Calculated properties

Crystal, Symmetry, System, Method, Remark, Result
Hf5In11, P4mm, -, MACE-MPA-0 (machine-learned potential), -, Hill shear modulus 32.59 GPa; E_Hill 86.54 GPa; C11 111.0 GPa; C12 74.09 GPa; C13 65.03 GPa; C33 123.1 GPa
Ti4C3O, Cmmm, -, r2SCAN, -, lattice parameter a 6.123 Å; lattice constant b 8.618 Å; lattice constant c 3.038 Å; ρ_calc 5.045 g/cm^3; mean nearest-neighbour (NN) spacing 2.133 Å
BaAl2HfO6, I-42m, -, r2SCAN, -, ΔH_f -3.23 eV/atom
Zr6FeZn5, Immm, -, SevenNet-l3i5 (machine-learned potential), -, mean atomic volume 18.3 Å³/atom
TiAg6Al5, Cmmm, constrained to the TiRu6Al5 lattice, r2SCAN, -, N(E) within ~0.4 eV of E_F 0.413 states/eV per atom
TiV2W, Immm, -1% biaxial strain in the (100) plane, PBEsol, -, mean atomic volume 14.3 Å³/atom
Y2Zr2BiSb, Cmmm, -, r2SCAN, -, mean atomic volume 26.0 Å³/atom
Cr2C, I4/mcm, -, PBEsol, -, N(E) within ~0.2 eV of E_F 0.870 states/eV per atom
Pu2O2S, P-3m1, "+2.4% [0001] uniaxial strain, lateral dimensions fixed", PBEsol+U+SOC, -, total magnetic moment per atom 1.88 Bohr magnetons per atom
L12 VRh3, -, -, PBEsol, -, bulk modulus K 288 GPa
NbCrIr6, P4/mmm, -, PBEsol, -, ΔH_f -0.39 eV/atom
CB4Cl6O, R3m, +1.5% shear strain between [11-20] and [0001], rVV10, doubtful: two programs disagree under rVV10, effective mass of electrons 2.14 mₑ
VMoP2, P6_3/mmc, -, PBEsol, -, N(E) within ~0.4 eV of E_F 0.490 states/eV per atom
W2CoIr, Pmma, "-2.25% biaxial strain in the (010) plane, other dimensions held", optPBE-vdW, -, N(E) within ~0.4 eV of E_F 0.748 states/eV per atom
SrO6Br2, C2/c, -, PBE0, -, calculated E_g 6.77 eV
C13H9NSe, P2_12_12_1, at p = 4 GPa, rVV10, -, calculated smallest valence-to-conduction band gap at the same k-point 2.057 eV